Calculated properties

Calculations on the (010) surface of Ba3Ti2O7 in Fmm2 (ending in BaO over TiO2) with r2SCAN yield an outward relaxation of surface Ba atoms relative to the slab center of -0.01 Å and an outward relaxation of surface O atoms relative to the slab center of -0.02 Å.
With r2SCAN, we obtain for the (100) surface plane of KZnPO4 (potassium zinc phosphate) in Pna21, #33 (top layer half a layer of K, then O, Zn, PO, 2 O, 2 O, PO, Zn, O, 2 K and O) a surface energy per unit area of 0.6 J/m².
Calculations on magnesium incorporated on the aluminum sublattice in silver indium aluminum selenide (Ag2InAlSe4) in I-4, #82 with r2SCAN+rVV10 with HSE06 band edges yield an unpaired-electron count n_unp at a net charge of 0 of 1 and an unpaired-electron count n_unp at a net charge of -1 of 0.00.
With HSE06, we obtain for bromine incorporated on the tellurium sublattice paired with a missing cadmium atom in zinc-blende cadmium telluride in F-43m, #216 a metastable charge-state transition level (+1/0) referenced to the VBM of 0.45 eV, a metastable charge-state transition level (+1/0) under the CBM of 1.07 eV, a metastable charge-state transition level (0/-1) referenced to the VBM of 0.19 eV and a metastable charge-state transition level (0/-1) under the CBM of 1.32 eV.